First-principles data

## In-Zn-O in the amorphous phase (In:Zn at. ratio 5:1), In atom (bonded to 4 O and 1 H; to 4 O without the defect; 1.92 Å from the defect) at interstitial H (charge -1; as H on metal; nearest metals In at 1.9 Å, In at 1.9 Å, Zn at 2.8 Å, Zn at 2.9 Å and In at 3.1 Å)
r2SCAN meta-GGA results
remark: not checked against measurements; a learned potential made the glass; usually not the lowest form at this charge; includes a lasting rearrangement of the glass; without the cell's charged background, about 0.2 eV higher per unit of positive charge; with the core hole its sign may differ
initial-state indium 1s core-electron binding energy minus its mean value in the film without defects: 0.07 eV
initial-state contribution to the In 1s binding energy shift, referenced to the same atom with no defect present: -0.08 eV

## amorphous In-Ga-Zn oxide (In:Ga:Zn = 5:1:3), In atom (bonded to 5 O and 1 H; to 5 O without the defect; 2.06 Å from the defect) at interstitial H (charge -1; as H on metal; nearest metals In at 1.8 Å, In at 2.1 Å, Zn at 2.3 Å, In at 3.2 Å and In at 3.3 Å)
r2SCAN meta-GGA results
remark: not checked against measurements; a learned potential made the glass; usually not the lowest form at this charge; includes a lasting rearrangement of the glass; without the cell's charged background, about 0.2 eV higher per unit of positive charge; with the core hole its sign may differ
initial-state indium 1s core-electron binding energy minus its mean value in the film without defects: 0.29 eV
initial-state contribution to the In 1s binding energy shift, referenced to the same atom with no defect present: 0.09 eV

## amorphous In-Ga-Zn oxide (In:Ga:Zn = 5:1:6), In atom (bonded to 4 O; to 5 O without the defect; 2.49 Å from the defect) at an O vacancy holding one H (charge +1; as H on metal; the missing O was bonded to 1 In, 1 Ga and 1 Zn; nearest metals Ga at 1.8 Å, Zn at 2.0 Å, In at 2.5 Å, Zn at 3.3 Å and In at 3.8 Å)
r2SCAN meta-GGA results
remark: not checked against measurements; a learned potential made the glass; without the cell's charged background, about 0.2 eV higher per unit of positive charge; with the core hole its sign may differ
initial-state indium 1s core-electron binding energy minus its mean value in the film without defects: -0.12 eV
initial-state contribution to the In 1s binding energy shift, referenced to the same atom with no defect present: 0.15 eV

## In-Zn-O in the amorphous phase (In:Zn at. ratio 1:3), In atom (bonded to 6 O; 2.59 Å from the defect) at an O vacancy (charge +2; the missing O was bonded to 3 In and 1 Zn; nearest metals In at 2.0 Å, In at 2.2 Å, In at 2.6 Å, Zn at 2.8 Å and Zn at 2.9 Å)
r2SCAN meta-GGA results
remark: not checked against measurements; a learned potential made the glass; includes a lasting rearrangement of the glass; without the cell's charged background, about 0.2 eV higher per unit of positive charge; with the core hole its sign may differ
initial-state indium 1s core-electron binding energy minus its mean value in the film without defects: -0.08 eV
initial-state contribution to the In 1s binding energy shift, referenced to the same atom with no defect present: -0.15 eV

## a-InGaZnO4 cooled at a rate of 3 × 10¹² K/s, In atom (bonded to 6 O; 3.43 Å from the defect) at an O vacancy holding two H (charge 0; as two H on metals; the missing O was bonded to 3 Ga; nearest metals Ga at 1.6 Å, Ga at 2.1 Å, Ga at 2.8 Å, Ga at 2.9 Å and Zn at 3.3 Å)
r2SCAN meta-GGA results
remark: not checked against measurements; a learned potential made the glass; includes a lasting rearrangement of the glass; with the core hole its sign may differ
initial-state indium 1s core-electron binding energy minus its mean value in the film without defects: -0.23 eV
initial-state contribution to the In 1s binding energy shift, referenced to the same atom with no defect present: 0.02 eV

## amorphous In2O3, In atom (with a share of the trapped electrons; neighbours O at 2.07, 2.18, 2.21 and 2.30 Å; nearest metal In at 2.97 Å; 4.66 Å from the defect) at interstitial H (charge -1; as a hydroxyl; nearest metals In at 2.4 Å, In at 2.5 Å, In at 2.6 Å, In at 2.8 Å and In at 3.1 Å)
r2SCAN meta-GGA results
remark: not checked against measurements; a learned potential made the glass; the structure isn't a minimum in HSE06; metals trap two of the electrons, and in HSE06 such forms are almost never as stable as charge +1; includes a lasting rearrangement of the glass; without the cell's charged background, about 0.2 eV higher per unit of positive charge; with the core hole its sign may differ
initial-state indium 1s core-electron binding energy minus its mean value in the film without defects: 0.46 eV
initial-state contribution to the In 1s binding energy shift, referenced to the same atom with no defect present: 0.37 eV

## amorphous In-Ga-Zn oxide (In:Ga:Zn = 10:1:1), In atom (bonded to 4 O; 2.49 Å from the defect) at an O vacancy holding two H (charge 0; as two H on metals; the missing O was bonded to 3 In; nearest metals In at 1.7 Å, In at 2.3 Å, In at 2.3 Å, In at 3.1 Å and In at 3.6 Å)
r2SCAN meta-GGA results
remark: not checked against measurements; a learned potential made the glass; with the core hole its sign may differ
initial-state indium 1s core-electron binding energy minus its mean value in the film without defects: -0.10 eV
initial-state contribution to the In 1s binding energy shift, referenced to the same atom with no defect present: -0.01 eV

## amorphous InGaZnO_x (In/Ga/Zn molar ratio 4/2/3), In atom (bonded to 4 O; 3.34 Å from the defect) at an O vacancy (charge +2; the missing O was bonded to 2 In and 2 Zn; nearest metals Zn at 2.3 Å, In at 2.5 Å, Zn at 2.6 Å, In at 3.1 Å and In at 3.3 Å)
r2SCAN meta-GGA results
remark: not checked against measurements; a learned potential made the glass; without the cell's charged background, about 0.2 eV higher per unit of positive charge; with the core hole its sign may differ
initial-state indium 1s core-electron binding energy minus its mean value in the film without defects: -0.20 eV
initial-state contribution to the In 1s binding energy shift, referenced to the same atom with no defect present: 0.07 eV

## In-Ga-O in the amorphous phase (In:Ga at. ratio 3:1), In atom (bonded to 5 O; 3.28 Å from the defect) at an O vacancy (charge 0; the missing O was bonded to 3 In and 1 Ga; nearest metals Ga at 1.5 Å, In at 1.8 Å, In at 2.4 Å, In at 3.3 Å and Ga at 3.3 Å)
r2SCAN meta-GGA results
remark: not checked against measurements; a learned potential made the glass; with the core hole its sign may differ
initial-state indium 1s core-electron binding energy minus its mean value in the film without defects: 0.34 eV
initial-state contribution to the In 1s binding energy shift, referenced to the same atom with no defect present: -0.13 eV

## amorphous InGaZnO_x (In/Ga/Zn molar ratio 4/1/1), In atom (bonded to 5 O and 1 H; to 6 O without the defect; 2.07 Å from the defect) at an O vacancy holding two H (charge +2; as one H on metal and a hydroxyl; the missing O was bonded to 3 In and 1 Zn; nearest metals Zn at 1.9 Å, In at 2.1 Å, In at 2.2 Å, In at 2.4 Å and In at 3.6 Å)
r2SCAN meta-GGA results
remark: not checked against measurements; a learned potential made the glass; without the cell's charged background, about 0.2 eV higher per unit of positive charge; with the core hole its sign may differ
initial-state indium 1s core-electron binding energy minus its mean value in the film without defects: -0.32 eV
initial-state contribution to the In 1s binding energy shift, referenced to the same atom with no defect present: 0.48 eV

## amorphous InGaZnO_x (In/Ga/Zn molar ratio 3/1/1), In atom (neighbours O at 2.08, 2.20, 2.22, 2.25 and 2.46 Å; H at 1.79 Å; nearest metal Zn at 2.87 Å; 1.79 Å from the defect) at interstitial H (charge -1; as H on metal; nearest metals In at 1.8 Å, Zn at 1.9 Å, Ga at 2.7 Å, In at 2.9 Å and In at 3.3 Å)
r2SCAN meta-GGA results
remark: not checked against measurements; a learned potential made the glass; usually not the lowest form at this charge; without the cell's charged background, about 0.2 eV higher per unit of positive charge; with the core hole its sign may differ
initial-state indium 1s core-electron binding energy minus its mean value in the film without defects: -0.12 eV
initial-state contribution to the In 1s binding energy shift, referenced to the same atom with no defect present: -0.41 eV

## amorphous InGaZnO_x (In/Ga/Zn molar ratio 3/1/2), In atom (bonded to 4 O; 3.89 Å from the defect) at interstitial H (charge -1; as a hydroxyl; nearest metals Zn at 2.5 Å, Ga at 2.6 Å, Zn at 2.6 Å, Zn at 2.6 Å and In at 2.7 Å)
r2SCAN meta-GGA results
remark: not checked against measurements; a learned potential made the glass; it may ionize in a larger cell; metals trap two of the electrons, and in HSE06 such forms are almost never as stable as charge +1; includes a lasting rearrangement of the glass; without the cell's charged background, about 0.2 eV higher per unit of positive charge; with the core hole its sign may differ
initial-state indium 1s core-electron binding energy minus its mean value in the film without defects: 0.41 eV
initial-state contribution to the In 1s binding energy shift, referenced to the same atom with no defect present: -0.09 eV

## amorphous InGaZnO_x (In/Ga/Zn molar ratio 1/3/2), In atom (bonded to 5 O; 2.88 Å from the defect) at interstitial H (charge -1; as a hydroxyl; nearest metals Ga at 2.4 Å, Ga at 2.5 Å, Zn at 2.6 Å, Zn at 2.7 Å and In at 2.8 Å)
r2SCAN meta-GGA results
remark: not checked against measurements; a learned potential made the glass; metals trap two of the electrons, and in HSE06 such forms are almost never as stable as charge +1; without the cell's charged background, about 0.2 eV higher per unit of positive charge; with the core hole its sign may differ
initial-state indium 1s core-electron binding energy minus its mean value in the film without defects: -0.10 eV
initial-state contribution to the In 1s binding energy shift, referenced to the same atom with no defect present: 0.39 eV

## amorphous InGaZnO_x (In/Ga/Zn molar ratio 2/1/1), In atom (bonded to 6 O; 3.39 Å from the defect) at interstitial H (charge -1; as H on metal; nearest metals In at 1.8 Å, In at 1.9 Å, Ga at 2.8 Å, In at 3.4 Å and Ga at 3.5 Å)
r2SCAN meta-GGA results
remark: not checked against measurements; a learned potential made the glass; usually not the lowest form at this charge; without the cell's charged background, about 0.2 eV higher per unit of positive charge; with the core hole its sign may differ
initial-state indium 1s core-electron binding energy minus its mean value in the film without defects: -0.35 eV
initial-state contribution to the In 1s binding energy shift, referenced to the same atom with no defect present: -0.10 eV

## amorphous In-Ga oxide (In:Ga = 1:1), In atom (bonded to 6 O; 3.50 Å from the defect) at an O vacancy holding two H (charge +2; as one H on metal and a hydroxyl; the missing O was bonded to 1 In and 2 Ga; nearest metals Ga at 1.8 Å, Ga at 1.9 Å, In at 2.4 Å, Ga at 3.4 Å and In at 3.8 Å)
r2SCAN meta-GGA results
remark: not checked against measurements; a learned potential made the glass; without the cell's charged background, about 0.2 eV higher per unit of positive charge; with the core hole its sign may differ
initial-state indium 1s core-electron binding energy minus its mean value in the film without defects: -0.26 eV
initial-state contribution to the In 1s binding energy shift, referenced to the same atom with no defect present: 0.01 eV

## amorphous InGaZnO_x (In/Ga/Zn molar ratio 2/2/1), In atom (bonded to 6 O; 2.86 Å from the defect) at interstitial H (charge +1; as a hydroxyl; nearest metals Ga at 2.4 Å, Zn at 2.5 Å, Ga at 2.5 Å, Ga at 2.8 Å and In at 2.9 Å)
r2SCAN meta-GGA results
remark: not checked against measurements; a learned potential made the glass; includes a lasting rearrangement of the glass; without the cell's charged background, about 0.2 eV higher per unit of positive charge; with the core hole its sign may differ
initial-state indium 1s core-electron binding energy minus its mean value in the film without defects: -0.08 eV
initial-state contribution to the In 1s binding energy shift, referenced to the same atom with no defect present: -0.14 eV

## amorphous InGaZnO_x (In/Ga/Zn molar ratio 1/1/2), In atom (bonded to 4 O; 3.42 Å from the defect) at interstitial H (charge +1; as a hydroxyl; nearest metals Ga at 2.4 Å, Zn at 2.5 Å, Zn at 2.6 Å, Zn at 2.8 Å and Ga at 2.9 Å)
r2SCAN meta-GGA results
remark: not checked against measurements; a learned potential made the glass; without the cell's charged background, about 0.2 eV higher per unit of positive charge; with the core hole its sign may differ
initial-state indium 1s core-electron binding energy minus its mean value in the film without defects: 0.51 eV
initial-state contribution to the In 1s binding energy shift, referenced to the same atom with no defect present: 0.04 eV

## amorphous InGaZnO_x (In/Ga/Zn molar ratio 2/1/2), In atom (bonded to 5 O; 2.68 Å from the defect) at interstitial H (charge -1; as H on metal; nearest metals Zn at 1.7 Å, Zn at 1.7 Å, In at 2.7 Å, In at 3.2 Å and Zn at 3.4 Å)
r2SCAN meta-GGA results
remark: not checked against measurements; a learned potential made the glass; usually not the lowest form at this charge; without the cell's charged background, about 0.2 eV higher per unit of positive charge; with the core hole its sign may differ
initial-state indium 1s core-electron binding energy minus its mean value in the film without defects: 0.20 eV
initial-state contribution to the In 1s binding energy shift, referenced to the same atom with no defect present: 0.01 eV

## amorphous InGaZnO_x (In/Ga/Zn molar ratio 3/2/1), In atom (bonded to 5 O; 3.39 Å from the defect) at an O vacancy holding one H (charge +1; as H on metal; the missing O was bonded to 2 In and 2 Ga; nearest metals Ga at 2.1 Å, In at 2.2 Å, In at 2.2 Å, Ga at 2.4 Å and In at 3.5 Å)
r2SCAN meta-GGA results
remark: not checked against measurements; a learned potential made the glass; without the cell's charged background, about 0.2 eV higher per unit of positive charge; with the core hole its sign may differ
initial-state indium 1s core-electron binding energy minus its mean value in the film without defects: -0.09 eV
initial-state contribution to the In 1s binding energy shift, referenced to the same atom with no defect present: 0.15 eV

## In-Ga-O in the amorphous phase (In:Ga at. ratio 2:1), In atom (bonded to 6 O and 1 H; to 6 O without the defect; 2.22 Å from the defect) at interstitial H (charge -1; as H on metal; nearest metals In at 1.8 Å, In at 2.2 Å, Ga at 2.3 Å, In at 2.6 Å and Ga at 3.5 Å)
r2SCAN meta-GGA results
remark: not checked against measurements; a learned potential made the glass; usually not the lowest form at this charge; without the cell's charged background, about 0.2 eV higher per unit of positive charge; with the core hole its sign may differ
initial-state indium 1s core-electron binding energy minus its mean value in the film without defects: 0.63 eV
initial-state contribution to the In 1s binding energy shift, referenced to the same atom with no defect present: 0.07 eV